At the HSE06 level, hexagonal NiPt [P-6m2, #187] shows a theoretical bandgap of 0.0 eV. In the lab, Pt0.5Ni0.5 (alloy, disordered fcc, Fm-3m) shows a band gap of 0 eV (a metal, no gap).
According to r2SCAN, NiAl6Ge2 [P-62m] has an ε′(633 nm) of 1.2 and an imaginary part of the dielectric function at 633 nm of 47.
According to r2SCAN, monoclinic Ta<sub>2</sub>Rh<sub>2</sub>Pt [C2/m, #12] has an average Bader volume per Ta atom of 13.2 Å³, an average Bader volume per Rh atom of 16.4 Å³ and an average Bader volume per Pt atom of 18.7 Å³.
According to r²SCAN+rVV10, Fr2TlSbI6 [Fm-3m] has an energy above hull (E<sub>hull</sub>) of 36 meV/atom, a volumetric mass density of 5.29 g/cm³ and a formation energy with SOC of -0.972 eV/atom.
At the r2SCAN level, tetragonal CaNi<sub>2</sub>Si<sub>2</sub> [P4/nmm, #129] shows an Im ε<sub>inter</sub> at ħω = 3 eV of 7.1 and an Im ε<sub>inter</sub> at ħω = 5 eV of 7.3.
According to HSE06, monoclinic CdZn<sub>2</sub>O<sub>3</sub> [Cc, #9] has a theoretical bandgap of 1.7 eV.
According to r2SCAN, epsilon-Cu3Sb [Pmmn] has a C<sub>44</sub> of 20.5 GPa, a C<sub>55</sub> of 26.3 GPa and a C<sub>66</sub> of 55.2 GPa.
At the HSE06 level, triclinic AgCu<sub>2</sub>GeF<sub>8</sub> [P-1, #2] shows a max abs(m) in Cu atomic spheres of 0.43 Bohr magnetons.
At the r²SCAN+rVV10 level, KTbTeSe [R3m] shows a density-of-states mass of conduction electrons of 1.4 m₀, an effective density of states in the conduction band at room temperature of 4e+19 cm^-3, an energy difference between the first and second conduction bands of 2.12 eV, a hole effective mass of 0.60 m₀, a valence-band density-of-states effective mass of 1.2 m₀ and an effective density of states for holes at room temperature of 3.3e+19 cm^-3.
At the r²SCAN+rVV10 level, LiI [P63/mmc] shows a ΔH<sub>f</sub> of -1.4 eV/atom. Measurements on LiI (NaCl type, Fm-3m) find a formation enthalpy of -64.6 kcal/mol, or -1.4 eV/atom (298 K).
According to r²SCAN+rVV10, orthorhombic Ac<sub>3</sub>N<sub>2</sub>Cl<sub>3</sub> [Cmcm, #63] has an EFG V<sub>zz</sub> (N) of 0.94 ×10²¹ V/m², a η<sub>Q</sub>(N) of 0.62, a magnitude of the N quadrupole coupling constant of 0.463 MHz and a frequency of the uppermost N NQR line of 0.419 MHz.
According to r²SCAN+rVV10, monoclinic C<sub>12</sub>H<sub>16</sub>N<sub>2</sub>O<sub>4</sub> [P2<sub>1</sub>/c, #14] has a conduction-band effective mass along a of 2.7 m₀.